ordered Ga₀.₇₅Al₀.₂₅P₀.₂₅As₀.₇₅ (Amm2) by AM05 -> calculated Eg (direct) 0.630 eV
ScBiO3 (Cm) by DFT-PBE -> average Bi-site bond length (first coordination sphere) 2.372 Å
HfMoN2 (P4/mmm) by MACE-MPA-0 (machine-learned potential) -> average volume per atom 11.1 Å^3/atom
Ga5AlP3As3 (Pm) by PET-OMAD-S+D3(BJ) (machine-learned potential) -> average volume per atom 20.8 Å^3/atom
intermetallic CoAgCu₂Al₆ (P3m1), +2.25% shear strain between [1-100] and [11-20] by DFT-PBEsol -> avg. NN distance rNN 2.417 Å, minimum first-shell distance around Al 2.348 Å, d_max from Al to its first coordination shell 3.098 Å
intermetallic CuHfTiBi₃ (Pmm2) by DFT-r2SCAN -> DOS within ~0.2 eV of EF 0.656 states/eV per atom
ordered Ta₃Sn₀.₅Ge₀.₅ (Pm-3) by PET-OMat-S (machine-learned potential) -> bulk modulus B 182 GPa
Y₂CoGe₂O₈ (P1) by PBE+U -> highest spin moment of any atom 2.690 Bohr magnetons